compound	functional	density [g/cm3]	expt.
alpha-quartz beryllium difluoride	PBEsol	2.29	BeF2 (amorphous): density = 1.986 g/cm³ (298 K)